Computed values

crystal, symmetry, case, functional, conduction-electron plasma energy [eV]
InS2Zr, R3m, -, "r2SCAN, from the optical spectrum", 3.68
BaPd2Sb2, P4/nmm, -, "r2SCAN, from the optical spectrum", 4.07
In4Pd, Im-3m, -, "r2SCAN, from the optical spectrum", 7.95
HfTe2Se, P21/m, -, "r2SCAN+rVV10, from the optical spectrum", 2.18
Li2MgSb, F-43m, -, "r2SCAN, from the optical spectrum", 4.38
Al3MgY2, R-3m, -, "r2SCAN, from the optical spectrum", 3.94
CdGaPt2, P4/mmm, -, "r2SCAN, from the optical spectrum", 7.04
AsPd2Se3Te3, R3, "wavelength: 633, thickness: 10", "r2SCAN, from the optical spectrum", 4.73
Cu4HgTe4, Immm, -, "r2SCAN+rVV10, from the optical spectrum", 4.81
NiAs-type titanium monosulphide, -, -, "r2SCAN+rVV10, from the optical spectrum", 3.38
AlMg2Si3, P4/mmm, "wavelength: 250, thickness: 10", "PBEsol, from the optical spectrum", 10.10
Au2InLi4Sn, P-4m2, -, "r2SCAN, from the optical spectrum", 6.36